T2-Ta₅SiB₂ by DFT (r2SCAN) → mean atomic volume 14 Å³/atom